{"formula": "normal-density amorphous SiO2 generated by bond switching", "case": "one HF molecule, at one cell's bottleneck, in a ring of 7 Si and 7 O atoms, centred 2.41 Å from the nearest atom of the undisturbed glass, closest contact H to O 1.66 Å", "xc": "transition-state theory on r2SCAN+rVV10", "remark": "not checked against measurements; the glass is a bond-switching model; may hold only below about 10^3 Pa; uncertain by an order of magnitude or more; a real film may be far more permeable", "log₁₀ gas permeability in mol·m/(m²·s·Pa), that cell, dilute limit, 25 °C": -12.6}
{"formula": "diffusion of the pair of substitutional Zn and a vacancy on Al sites in bulk L12 Al3Sc", "xc": "DFT (r2SCAN)", "remark": "not checked against measurements", "activation energy for migration [eV]": 1.08}
{"formula": "a-GaZnO (Ga:Zn = 1:1)", "case": "O atom (bonded to 3 Ga; 3.50 Å from the defect) at interstitial H (charge -1; as a hydroxyl; nearest metals Ga at 2.5 Å, Ga at 2.6 Å, Zn at 2.6 Å, Zn at 2.9 Å and Zn at 3.4 Å)", "xc": "HSE06 on r2SCAN geometries", "remark": "such values missed their lab check; a learned potential made the glass; metals trap two of the electrons; includes a lasting rearrangement of the glass", "C_Q(¹⁷O) [MHz]": 6.23}
{"formula": "gaseous Ir(iPr-amd)(CO)2", "case": "name: dicarbonyl(N,N'-diisopropylacetamidinato)iridium", "xc": "binary-encounter-Bethe (BEB) theory on G0W0 levels//ωB97X-D3(BJ)", "remark": "not checked against measurements", "peak electron-impact TICS [Å²]": 40.3, "peak position of the electron-impact ionization cross section [eV]": 76}
{"formula": "rhombohedral AlLaO3", "case": "vacancy on the Al sublattice (V_Al), μ_tot(q = -1) = 0 μB, μ_tot(q = -2) = 1 μB", "xc": "hybrid DFT (HSE06)", "remark": "one charge is never the lowest (negative U)", "(−/2−) CTL above the VBM [eV]": 1.26, "(−/2−) CTL below the CBM [eV]": 4.20}
{"formula": "a-GaZnO (Ga:Zn = 2:1)", "case": "Zn atom (bonded to 4 O at 1.84 to 2.09 Å), quenched structure 6, no defects", "xc": "LAK on r2SCAN geometries", "remark": "such values missed their lab check; a learned potential made the glass; the sign means little, as η is near 1", "zinc-67 quadrupolar coupling C_Q [MHz]": 29.0}
{"formula": "TiN/AlN/TiN stack in short circuit ((0001)-oriented wurtzite film, Ti-terminated (111) electrodes)", "case": "8 cation planes thick, rock-salt TiN strained to fit the film, abrupt single-domain model, with 1 N added for each outermost cation at its top interface, polarized toward the top interface, at the interface that the polarization points away from", "xc": "r2SCAN+rVV10", "remark": "not checked against measurements", "areal number density of film N to electrode Ti contacts [per nm²]": 12.0, "smallest interatomic separation between film-side N and electrode-side Ti [angstrom]": 2.03, "average length of interfacial contacts between N atoms of the film and Ti atoms of the electrode [angstrom]": 2.03, "areal number density of film Al to electrode Ti contacts [per nm²]": 36.0, "smallest interatomic separation between film-side Al and electrode-side Ti [angstrom]": 3.18, "average length of interfacial contacts between Al atoms of the film and Ti atoms of the electrode [angstrom]": 3.18}
{"formula": "2H-Se2W", "sg": "#194", "case": "H interstitial (H_i), μ_tot(q = +1) = 0 μB, μ_tot(q = 0) = 1 μB", "xc": "hybrid DFT (HSE06)", "remark": "from an extrapolated curve; such barriers missed their lab check, and real ones can be far lower", "classical electron-capture energy barrier from the crossing of the configuration-coordinate curves, initial charge +1 [eV]": 0.01, "ΔEb for e⁻ capture (Marcus), initial charge state +1 [eV]": 0.00, "hole capture barrier from Marcus theory (initial charge state 0) [eV]": 0.64}
{"formula": "reaction Mo(C6H6)(CO)3* + O* → Mo(cyclo[CCHCHCHCHCH])(CO)3* + OH* on Mo(110) precovered with 9.1 O per nm²", "case": "surface cell area 1.75 nm²", "xc": "r2SCAN+rVV10//rev-vdW-DF2", "remark": "the same calculation in rev-vdW-DF2 missed its lab check on clean surfaces' barriers; the barrier may be far too high, as the path may not begin at the reactant's lowest pose", "activation energy relative to the separately adsorbed reactants [eV]": 3.01}
{"formula": "a-GaZnO (Ga:Zn = 5:1)", "case": "O atom (bonded to 4 Ga; 2.62 Å from the defect) at an O vacancy holding one H (charge +1; as H on metal; the missing O was bonded to 3 Ga; nearest metals Ga at 1.8 Å, Ga at 1.8 Å, Ga at 2.0 Å, Zn at 2.9 Å and Ga at 3.0 Å)", "xc": "LAK on r2SCAN geometries", "remark": "such values missed their lab check; a learned potential made the glass; the sign means little, as η is near 1", "C_Q(¹⁷O) [MHz]": 2.29}
{"formula": "atomic boron (one atom) on free-standing pristine ML 1H-WSe2", "xc": "HSE06-D3(BJ) on r2SCAN+rVV10 geometries", "remark": "r2SCAN+rVV10 missed the one such barrier measured; bonds of the sheet break open; a lower site may be missing; the top is no saddle, but the path's highest minimum; only between two bound sites, not for getting free; partly strain, at r2SCAN+rVV10's lattice constant", "barrier to pass through the sheet from its deepest site [eV]": 1.52}
{"formula": "Sr/Ge co-doped zinc-blende GaN (12.5% Sr and 12.5% Ge, as fractions of cation sites)", "case": "stress-free, Ga36Sr6Ge6N48 SQS supercell, one configuration", "xc": "r2SCAN+rVV10", "CN_eff(N)": 3.5, "mean bond length around N [angstrom]": 1.948}
{"formula": "Si0.5Ge0.5(100), with OH on each dimer's Si and H on its Ge, on alternate sides of the row", "case": "band of the rock of CH3 bonded to N (the 2nd highest in wavenumber of 3 such; 3 modes per cell) at the reacting site after the step O-H* + Hf(NMe2)4 → O-Hf(NMe2)3* + HNMe2, 1.2 nm² cell", "xc": "DFT-PBEsol", "remark": "not checked against measurements; one random arrangement of the alloy; the product may have lower forms; rough, from few k-points", "in-plane IR intensity per cell (x + y) [km/mol]": 11}
{"formula": "neutral complex [In(C4H4O6)(OH)(H2O)4] in water", "case": "octahedral, singlet, ligand bound by 1 carboxyl O, protonated at alcohol O ×2; ligand, in any protonation state: L-tartrate", "xc": "B3LYP-D4/C-PCM with no outer waters", "In–O(carboxyl) bond length [angstrom]": 2.150, "length of the In–O(H) bond [angstrom]": 2.052, "shortest indium–water bond length [angstrom]": 2.241, "In–H2O bond length (max) [angstrom]": 2.282}
{"formula": "Zn substituting for Al at the Σ5 (310)[001] symmetric tilt grain boundary in θ-CuAl2", "case": "2.2 at/nm² of solute", "xc": "LAK + Landauer transport", "remark": "the same calculation in r2SCAN missed its lab check on pure metals' clean boundaries; may include another fault beside the boundary; may not be converged", "solute contribution to the specific grain boundary resistance [fΩ m²]": 0.013, "area-specific resistance [fΩ m²]": 0.537, "mean electron reflection probability [%]": 32.8, "Landauer–Büttiker conductance per unit area [×10¹⁵ S/m²]": 0.6109}
{"formula": "the aqueous oxidation of the In-As bond of In(OH)2(H2O)-AsH2 (a cluster model of InAs) by H2O2", "case": "3 further explicit waters, etchant at 1 mol/L, an alternative to the lowest path found, multistep oxidation", "xc": "ωB97M-V/C-PCM//B3LYP-D4", "remark": "this method missed its lab check; probably too high, as this functional overestimates saddles with a long O-O bond; the metal has fewer neighbors than in many solids, so may react far more easily than its film; the metal may hold too few waters; ωB97M-V's barriers on metals are below measured ones", "maximum Gibbs energy rise from the reactants or any minimum to a later transition state at 25 °C [kJ mol⁻¹]": 116.0}
{"formula": "clean Pt(111)", "case": "surface Pt atom (bonded to 9 Pt, and to Ti of the adsorbate; 0.2 Å above the adsorbate-free surface's top heavy atom) beside the adsorbed product of the step Ti(NMe2)4 → Ti(NMe2)3* + NMe2*, adsorption density 0.94 nm⁻²", "xc": "r2SCAN+rVV10", "remark": "the program warned about the relaxation's electronic state; the product may have lower forms", "d_min(Pt–Pt) [angstrom]": 2.74, "maximum Pt–Pt bond length [angstrom]": 2.92, "d(Pt–Ti_ads) [angstrom]": 2.42}
{"formula": "a-InGaZnO4 model prepared by cooling at 3 K/ps", "case": "O vacancy with one H 2.8 Å away (charge 0; as H on metal; the missing O was bonded to 1 Ga and 3 Zn; the metals nearest to the vacant site are Zn at 1.9 Å, In at 2.2 Å, Zn at 2.6 Å, Zn at 2.7 Å and Zn at 3.1 Å)", "xc": "DFT (r2SCAN)", "remark": "not checked against measurements; a learned potential made the glass; it may ionize in a larger cell; this form is never the stable one in HSE06", "rms width of the whole ESR spectrum from In, Ga and H hyperfine coupling [mT]": 175.3, "rms width of the whole ESR spectrum from In, Ga and H hyperfine coupling with the dominant nucleus omitted [mT]": 19.9, "effective fraction of the ~170-atom cell over which the spin is delocalised (participation ratio)": 0.073}
{"formula": "argutite (GeO2)", "case": "Cu at the Ge position (Cu_Ge), μ_tot(q = -1) = 2 μB, μ_tot(q = -2) = 1 μB", "xc": "HISS", "remark": "such values missed their lab check", "photon energy of vertical emission on electron capture at charge -1, if radiative [eV]": 1.30, "vertical defect-to-conduction-band transition energy, initial charge -2 [eV]": 3.22, "photon energy of vertical emission on hole capture at charge -2, if radiative [eV]": 1.82, "vertical photoionization energy for hole emission from charge state -1 [eV]": 3.74}
{"formula": "gaseous AlCl2(NMe2)", "case": "name: dichloro(dimethylamido)aluminium", "xc": "binary-encounter-Bethe (BEB) theory on G0W0 levels//ωB97X-D3(BJ)", "remark": "this method missed its lab check", "peak electron-impact TICS [Å²]": 17.6}
{"formula": "amorphous In-Ga-Zn-O (In:Ga:Zn = 2:3:1)", "case": "O atom (neighbours Ga at 1.83 Å (which has 4 O), Zn at 1.95 Å (4 O), Zn at 1.98 Å (4 O); 2.85 Å from the defect) at an O vacancy with one H 3.9 Å away (charge -1; as H on metal; the missing O was bonded to 1 In, 2 Ga and 1 Zn; the metals nearest to the vacant site are Zn at 1.5 Å, Ga at 1.8 Å, Ga at 2.1 Å, Zn at 2.6 Å and In at 3.6 Å)", "xc": "DFT (r2SCAN)", "remark": "such values missed their lab check; a learned potential made the glass; metals trap two of the electrons, and in HSE06 such forms are almost never as stable as charge +1", "C_Q(¹⁷O) [MHz]": 5.27, "EFG asymmetry parameter η": 0.21}
{"formula": "a-InGaO (In:Ga = 1:5)", "case": "O atom (bonded to 1 In and 2 Ga; 3.89 Å from the defect) at an O vacancy with two H 3.9 and 4.1 Å away (charge 0; as two H on metals; the missing O was bonded to 3 Ga; the metals nearest to the vacant site are Ga at 2.1 Å, Ga at 2.1 Å, Ga at 2.8 Å, Ga at 2.9 Å and Ga at 2.9 Å)", "xc": "HSE06 on r2SCAN geometries", "remark": "such values missed their lab check; a learned potential made the glass; includes a lasting rearrangement of the glass", "C_Q(¹⁷O) [MHz]": 6.47}
{"formula": "otherwise bare AlSb(110)", "case": "reaction C2H5* + H* → C2H6(g) (recombinative desorption) at two bonded surface atoms (Al-C2H5 and Sb-H), 1.61 nm² surface cell", "xc": "transition-state theory on HSE06-D3(BJ)//r2SCAN+rVV10", "remark": "r2SCAN+rVV10 missed its lab check on barriers", "log₁₀ of the first-order rate constant for barrier crossing at 400 °C, in s⁻¹": 3.9, "log₁₀ of the first-order rate constant for barrier crossing at 550 °C, in s⁻¹": 5.5, "log₁₀ of the first-order rate constant for barrier crossing at 700 °C, in s⁻¹": 6.6}
{"formula": "amorphous In-Ga-Zn-O (In:Ga:Zn = 3:2:1)", "case": "O atom (neighbours Ga at 1.85 Å (which has 5 O), In at 2.09 Å (5 O), In at 2.12 Å (4 O); 2.53 Å from the defect) at an O vacancy holding one H (charge +1; as H on metal; the missing O was bonded to 2 In, 1 Ga and 1 Zn; nearest metals In at 2.0 Å, In at 2.1 Å, Ga at 2.7 Å, Zn at 2.9 Å and Zn at 3.0 Å)", "xc": "r2SCAN ΔSCF", "remark": "not checked against measurements; a learned potential made the glass; without the cell's charged background, about 0.2 eV higher per unit of positive charge", "O 1s core-level binding energy shift relative to the O average in the defect-free film [eV]": -0.24}